DFT results

Al$_{2}$CNSc$_{6}$ (Fm$\bar{3}$m) by MVS → near-Fermi-level density of states (DOS, window half-width ≈ 0.4 eV) 0.338 states/eV per atom